First-principles data

| Compound | Symmetry | System | Method | Remark | Result |
|---|---|---|---|---|---|
| monoclinic hafnium dioxide | P2₁/c, monoclinic | W interstitial (Wᵢ), charge +1, spin 1/2, about C1 symmetry, nucleus: O with 4 Hf at 2.13 to 2.35 Å, 2.85 Å from the atom with the most spin | HSE06 | - | Np↑ − Np↓ in the atom's PAW sphere 0.030 electrons |
| wurtzite GaN with In on 33.3% of the cation sites | - | (0001) film at -1% biaxial strain, one quasi-random Ga32In16N48 cell | r2SCAN | not checked against measurements | unit-cell edge length a 3.271 Å; unit-cell edge c 5.393 Å |
| trimethylsilyl chloride adsorbed on the bare (101̄0) surface of AlN | - | non-dissociative adsorption, θ = 1.08 nm⁻² | ωB97M-V//r²SCAN+rVV10 | not checked against measurements; at best metastable, as a reacted form is lower in r2SCAN+rVV10 | electronic adsorption energy ΔE_ads, exothermic negative -1.12 eV |
| electron-induced dipolar dissociation of gaseous CFBr₂ into F⁻ and CBr₂⁺ | - | - | r²SCAN-D4//ωB97X-D3(BJ) | not checked against measurements | thermochemical reaction threshold ΔE(0 K) 9.70 eV |
| Ni(dmap)2 adsorbed on Ni/Si-terminated NiSi(111) precovered with 2.6 Si per nm² | - | 1.54 nm² cell, dmap: 1-dimethylamino-2-propoxide | rev-vdW-DF2 | - | shortest O–Si bond length between adsorbate and surface 1.78 Å; r(C–C) within the adsorbate 1.52 Å; r_max(Ni–O), adsorbate-internal bonds 1.96 Å; r_max(C–O), adsorbate-internal bonds 1.47 Å; r_max(Ni–N), adsorbate-internal bonds 1.97 Å; r_max(C–N), adsorbate-internal bonds 1.50 Å |
| initially bare Mo(110), after adsorbing 4.8 H per nm² | - | 0.84 nm² cell | r²SCAN+rVV10 | this method missed its lab check on level shifts | work function (WF) 4.64 eV; work function change relative to the unmodified surface -0.02 eV |
| amorphous mixed oxide of indium, gallium and zinc in the atomic proportions 3:1:1 | - | Zn atom (neighbours O at 1.89, 1.93, 2.05 and 2.19 Å; nearest metal In at 3.12 Å; 2.07 Å from the defect) at an O vacancy (charge +2; the missing O was bonded to 2 In, 1 Ga and 1 Zn; nearest metals Zn at 2.1 Å, In at 2.4 Å, Ga at 2.5 Å, In at 2.7 Å and Zn at 3.3 Å) | r2SCAN | such values missed their lab check; a learned potential made the glass; includes a lasting rearrangement of the glass; the sign means little, as η is near 1 | ⁶⁷Zn quadrupolar coupling constant C_Q 40.6 MHz; electric field gradient asymmetry parameter 0.86 |
| one Al atom on free-standing monolayer GaS with one S vacancy in the upper face | - | at the transition state for passing through | r²SCAN+rVV10 | - | atom height above the monolayer mid-plane -2.60 Å; Bader charge on the Al atom 2.24 e; Hirshfeld atomic spin moment, Al 0.08 μB; N↑ − N↓ 1 μB; nearest-neighbor Al–S distance 2.13 Å; deformation energy of the sheet 5.56 eV |
| bare Ir(111) slab | - | Co atom (in C5H5Co; bonded to 5 C, and to 3 Ir of the surface) of reacted CoCp(CO)2 (split into C5H5Co (on Ir) and 2 × CO (on Ir)), surface concentration Γ = 0.98 nm⁻² | PBEsol ΔSCF on r²SCAN+rVV10 geometries | its lab check passed, but had no case like this; its calibration, in a metal, may not carry over; other products may be lower; less sure for a transition metal in a compound | binding energy Eb of the cobalt 2p3/2 level with respect to the Fermi energy after calibration to one experimental line 778.46 eV |
| reaction [AlF(H₂O)₅]²⁺(aq) + F⁻(aq) ⇌ [AlF₂(H₂O)₄]⁺(aq) + H₂O | - | - | DLPNO-CCSD(T)/CBS//B3LYP-D4 plus ωB97M-V/SMD solvation with no outer waters | the same calculation in ωB97M-V/SMD missed its lab check; the method's mean absolute error on like measurements is 9.5 log units | log10 of the stability constant at 25 °C 25.6 |
| decomposition of surface-bound CH₃CHCH to CH₃CCH* and H* on Ru/Si-terminated CsCl-type RuSi (110) | - | - | harmonic transition-state theory on r²SCAN+rVV10//rev-vdW-DF2 | the same calculation in rev-vdW-DF2 missed its lab check on barriers | 200 °C forward rate constant, log10(k/s⁻¹) 4.6; 300 °C forward rate constant, log10(k/s⁻¹) 6.1; 400 °C forward rate constant, log10(k/s⁻¹) 7.2; common logarithm of the rate constant of the back reaction in s⁻¹ per site, at 300 °C and unit coverages 9.6 |
| elemental silicon-I | - | Mo interstitial (Moᵢ), overall spin moment 1 μB when the defect charge is +1, 0 μB when it is 0 | HSE06 + one-dimensional multiphonon theory | from an extrapolated curve; other routes probably dominate; such values missed their lab check badly, and real capture can be far faster | hole-capture cross section of the 0 charge state at 300 K, direct multiphonon process 1.5e-16 cm²; hole-capture cross section of the 0 charge state at 150 K, direct multiphonon process 6.1e-17 cm²; hole-capture cross section of the 0 charge state at 450 K, direct multiphonon process 3e-16 cm²; nonradiative hole capture coefficient at 300 K, direct multiphonon emission, for a centre initially in charge state 0 2.4e-09 cm³/s; Ea(σp) near 300 K, q = 0 before capture 0.04 eV |
| InGaZnO₄ in the amorphous phase | - | O atom (neighbours Ga at 1.85 Å (which has 5 O), In at 2.18 Å (6 O), In at 2.27 Å (6 O), In at 2.45 Å (4 O); 2.81 Å from the defect) at interstitial H (charge -1; as H on metal; nearest metals In at 1.8 Å, Zn at 2.0 Å, Ga at 2.9 Å, Ga at 3.0 Å and Ga at 3.2 Å) | LAK on r²SCAN geometries | such values missed their lab check; a learned potential made the glass; usually not the lowest form at this charge; includes a lasting rearrangement of the glass | ¹⁷O quadrupole coupling C_Q (eQV_zz/h) -2.82 MHz; electric field gradient asymmetry parameter 0.43 |
| orthorhombic Nb₂B₃ | Cmcm, orthorhombic | - | r2SCAN | not checked against measurements | ρλ along the a axis at constant λ 10.8 ×10⁻¹⁶ Ω m²; product of bulk resistivity and electron mean free path for current along b, with constant mean free path 14.5 ×10⁻¹⁶ Ω m²; ρλ along the c axis at constant λ 8.62 ×10⁻¹⁶ Ω m²; ρλ averaged over directions at constant λ 10.8 ×10⁻¹⁶ Ω m² |
| the reaction Rh(acac)(CO)2* → Rh(CO)2* + acac* on Rh(111) precovered with 1.3 acac per nm² | - | 1.57 nm² cell, acac: acetylacetonate | harmonic transition-state theory on r²SCAN+rVV10//rev-vdW-DF2 | the same calculation in rev-vdW-DF2 missed its lab check on clean surfaces' barriers; the slab's lower magnetic state isn't used; may be too fast, as any rise to the separated fragments isn't counted | 200 °C forward rate constant, log10(k/s⁻¹) 0.1; 300 °C forward rate constant, log10(k/s⁻¹) 2.6; 400 °C forward rate constant, log10(k/s⁻¹) 4.4; log10 of the probability of reaction per impinging gas molecule at 300 °C, provided the layer does not block it 0.0 |
| gas-phase dissociative ionization e⁻ + SnH2(NMe2) → SnH2⁺ (as loosely held pieces) + NMe2 + 2 e⁻ | - | - | PBE0-D3(BJ)//ωB97X-D3(BJ) | not checked against measurements | thermochemical reaction threshold ΔE(0 K) 9.35 eV |
| the gas-phase reaction PH2(NHtBu) → PH2 + NHtBu | - | - | a collision-limit estimate on r²SCAN-D4//PBE0-D3(BJ) | not checked against measurements | log10 k∞ (s⁻¹), upper bound, 200 °C -11.2; log10 k∞ (s⁻¹), upper bound, 300 °C -5.9; log10 k∞ (s⁻¹), upper bound, 400 °C -2.2 |
| organosilicate glass (SiCOH) with two methyl groups to three Si (modelled as Si27C18O45H54) | - | reaction Si-O + HCl → Si-Cl + H-O of one molecule with one Si-O bond, at one 1.65 Å bond picked for a low transition state, with the attacked Si bonded to 3 O and 1 C, and the leaving O to 2 Si at an angle of 127° to the bond, in the product | r²SCAN+rVV10 | the glass is a bond-switching model | Si–O distance for the scissile bond (attacked to departing atom) 3.37 Å; distance from the molecule-derived Cl to the attacked Si site 2.08 Å; interatomic distance between the reacting molecule's Cl and the migrating H 2.31 Å; leaving O–transferred H separation 0.96 Å |
| Ge(001)–HfO₂ interface | - | mean line of the regular Ge atoms inside the Ge in a stack | HSE06 ΔSCF | one small model of the interface | difference of the Ge 2p binding energy from that of gaseous GeH4 (the solid's counted from the valence band maximum of Ge, and the gas's from the vacuum level) -7.51 eV |
| neutral Kr atom interacting with a neutral Mo atom in vacuum | - | lowest electronic state found, relative to the separated-atom limit | scalar-relativistic CCSD(T) | not checked against measurements | two-body interaction energy at 1.6 Å separation 18.35 eV; two-body interaction energy at 1.8 Å separation 8.639 eV; two-body interaction energy at 2.2 Å separation 2.262 eV; two-body interaction energy at 2.4 Å separation 1.118 eV; two-body interaction energy at 2.6 Å separation 0.565 eV; two-body interaction energy at 2.8 Å separation 0.288 eV |
| atomic Br adsorbed on Si-terminated C49-TiSi2(021) (axes a < c < b) | - | - | r²SCAN+rVV10//rev-vdW-DF2 | the same calculation in rev-vdW-DF2 missed its lab check | adsorbate binding energy (negative = attractive) -3.40 eV; ΔE_form (ref. HBr(g) and H₂(g)) -1.71 eV |
| cubic tantalum monocarbide | Fm3̄m, cubic | Cu diffusion by exchange with a vacancy, Ta-site species + V_Ta pair, chemical-potential range cut off by elemental precipitation or spontaneous vacancies, stability against other compounds not imposed | RPBE on r²SCAN geometries | the same calculation in r2SCAN missed its lab check; diffusion in real samples may be far faster | activation energy for diffusion including vacancy formation in the tantalum-rich limit 6.56 eV; activation energy for diffusion including vacancy formation in the carbon-rich limit 6.15 eV |
| breakdown of CHCC already adsorbed on Al-terminated θ-CuAl₂(001) into co-products CH* and C2* | - | - | rev-vdW-DF2 | not checked against measurements; the surface itself rearranges | reaction energy relative to isolated adsorbed species, without coadsorbate interactions -0.11 eV |
| a-Al₂O₃ with a surface OH coverage of 7.2 per nm² | - | reaction O-H* + Ru(dmbd)(CO)3 → O-Ru(CO)3(dmbd·H)* (Ru(dmbd)(CO)3 = tricarbonyl(2,3-dimethylbutadiene)ruthenium), 1.11 nm² supercell, gas pressure 10 Pa | transition-state theory on optB88-vdW//r²SCAN+rVV10 | r2SCAN+rVV10 missed its lab check on sticking probabilities; a lower path may exist; one patch of a glass that a learned potential made; the product can fall back, so it assumes a further step that takes 1 s; the slab has a lower form; with estimated vibrations | log10 of the net rate per site in s⁻¹ at 150 °C, ignoring competing reactions -8.9; log10 of the net rate per site in s⁻¹ at 250 °C, ignoring competing reactions -10.0; log10 of the net rate per site in s⁻¹ at 350 °C, ignoring competing reactions -10.7; log10 of the net rate per site in s⁻¹ at 450 °C, ignoring competing reactions -11.3 |
| YAuIn | P-62m | r2SCAN structure | PBEsol | - | ballistic conductance per unit area across the (0001) plane 0.504 ×10¹⁵ S/m²; ballistic conductance per unit area across the (101̄0) plane 0.159 ×10¹⁵ S/m²; ballistic conductance per unit area across the (112̄0) plane 0.155 ×10¹⁵ S/m²; ballistic conductance per unit area across the (101̄1) plane 0.455 ×10¹⁵ S/m² |
| neutral Si atom interacting with a neutral W atom in vacuum | - | lowest electronic state found, relative to the separated-atom limit | scalar-relativistic Hartree-Fock | not checked against measurements | two-body interaction energy at 0.25 Å separation 9691.3 eV; two-body interaction energy at 0.3 Å separation 6160.0 eV; two-body interaction energy at 0.35 Å separation 4123.2 eV; two-body interaction energy at 0.4 Å separation 2869.7 eV; two-body interaction energy at 0.45 Å separation 2045.9 eV; two-body interaction energy at 0.5 Å separation 1476.8 eV |
| hydroxylated monoclinic ZrO₂(1̄11) with 4.5 bridging OH nm⁻² | - | reaction O-H* + SiMe3(NMe2) → O-SiMe3* + HNMe2 (SiMe3(NMe2) = (dimethylamino)trimethylsilane), 1.33 nm² supercell, gas pressure 10 Pa | transition-state theory on HSE06-D3(BJ)//r²SCAN+rVV10 | r2SCAN+rVV10 missed its lab check on sticking probabilities; includes a rearrangement of the surface | log10 of the net rate per site in s⁻¹ at 150 °C, ignoring competing reactions 0.0; log10 of the net rate per site in s⁻¹ at 250 °C, ignoring competing reactions -0.4; log10 of the net rate per site in s⁻¹ at 350 °C, ignoring competing reactions -0.8; log10 of the net rate per site in s⁻¹ at 450 °C, ignoring competing reactions -1.1 |
| free film of α-PbO2-type (Pbcn) TiO2 | - | bare, from bulk and surface energies alone | r²SCAN+rVV10 | this method missed its lab check; probably wrong, as the bulk phases come out in the wrong order | thickness above which it is more stable than the rutile (P42/mnm) phase (at that phase's density) 7.6 nm |
| the reaction Ru(C2H5)Cp(CO)2* + O* → Ru(C2H4)Cp(CO)2* + OH* on Ru(0001) | - | - | RPBE//rev-vdW-DF2 | this method puts whole depositions too far uphill | reaction energy relative to isolated adsorbed species, without coadsorbate interactions -0.35 eV |
| aqueous Si(OSiH₃)₂(OH)-OSiH₃ + NH₂O⁻ reaction (Si–O cleavage, SiO₂ cluster model) | - | 3 extra explicit H2O, [etchant] = 1 M, associative pathway | ωB97M-V/SMD//B3LYP-D4 | this method missed its lab check; the change with temperature is unreliable; B3LYP-D4 and ωB97M-V disagree, so the saddle may be misplaced; a lower path may exist | overall free-energy barrier ΔG‡ (80 °C, largest climb from the reactants or any earlier minimum) 65.4 kJ/mol; log10 k (Eyring, per bond, k in s⁻¹, 80 °C, 1 M etchant) 3.2 |
| SiI₂CH₃(ads) → CH₃(ads) + SiI₂(ads) on PtSi(011) with Si termination, axes b < a < c | - | - | optB88-vdW//rev-vdW-DF2 | the same calculation in rev-vdW-DF2 missed its lab check | activation barrier relative to the adsorbed reactant 1.40 eV |
| pristine GaN (101̄0) facet | - | O atom (in ClMoO2; bonded to Mo, and to Ga of the surface) of the adsorbed product of the step MoO2Cl2 → MoO2Cl* + Cl*, surface concentration Γ = 1.01 nm⁻² | PBEsol ΔSCF on r²SCAN+rVV10 geometries | its lab check passed, but had no case like this; the product may have lower forms; less sure, as electrons probably drifted into a level that the hole pulls down | binding energy Eb of the oxygen 1s level with respect to the vacuum level of the surface without adsorbates (calibrated to one measured line) 535.78 eV |